compound, system, theory, remark, result
gaseous GaO2, name: gallium dioxide, PBE0-D3(BJ)//ωB97X-D3(BJ), this method's mean absolute error is over its lab check's limit, electron affinity (adiabatic) 3.80 eV
gaseous TiFCl, name: chlorofluorotitanium, B2GP-PLYP-D3(BJ)//ωB97X-D3(BJ), not checked against measurements; a ground state's spin is unsure; spin-contaminated, electron affinity (adiabatic) 1.08 eV; anion vertical detachment energy 1.12 eV
gaseous Ru(allyl)2(cod), "name: bis(allyl)(1,5-cyclooctadiene)ruthenium", PBE0-D3(BJ)//ωB97X-D3(BJ), not checked against measurements; the ion is at best metastable, "EA (adiabatic, to the rearranged anion) 0.04 eV; vertical detachment energy of the rearranged anion 1.65 eV"
gaseous CH3NC(CH3)N, -, ωB97M-V//ωB97X-D3(BJ), not checked against measurements, electron affinity (adiabatic) 1.77 eV
gaseous TeO2F, name: fluorodioxotellurium, CCSD(T)//ωB97X-D3(BJ), -, electron affinity (adiabatic) 4.46 eV
gaseous SnH2(NMe2)2, name: bis(dimethylamido)dihydridotin, PBE0-D3(BJ)//ωB97X-D3(BJ), not checked against measurements; the ion is at best metastable, electron affinity (adiabatic) 0.06 eV; anion vertical detachment energy 1.29 eV
gaseous SnH3(NHtBu), name: (tert-butylamido)trihydridotin, r²SCAN-D4//ωB97X-D3(BJ), not checked against measurements; the ion is at best metastable, electron affinity (adiabatic) -0.05 eV; anion vertical detachment energy 1.18 eV
gaseous GeH(NHMe2), name: (dimethylamine)hydridogermanium, ωB97M-V//ωB97X-D3(BJ), not checked against measurements, adiabatic EA (anion relaxes to weakly associated fragments) 0.32 eV
gaseous CH2CHCCF2, -, ωB97M-V//ωB97X-D3(BJ), not checked against measurements, electron affinity (adiabatic) 1.75 eV
gaseous TiF3(NH3), name: amminetrifluorotitanium, ωB97M-V//ωB97X-D3(BJ), not checked against measurements; a ground state's spin is unsure; spin-contaminated, adiabatic EA (anion relaxes to weakly associated fragments) 0.27 eV; E(neutral) − E(anion) at the optimised anion geometry (weakly bound fragments) 1.53 eV
gaseous CF3CF=CHF, "name: (Z)-1,2,3,3,3-pentafluoropropene", r²SCAN-D4//ωB97X-D3(BJ), this method's mean absolute error is over its lab check's limit; the ion is twisted about the double bond; the ion is at best metastable, electron affinity (adiabatic) 0.11 eV
gaseous SeHCl, name: chlorohydridoselenium, PBE0-D3(BJ)//ωB97X-D3(BJ), this method's mean absolute error is over its lab check's limit, electron affinity (adiabatic) 1.73 eV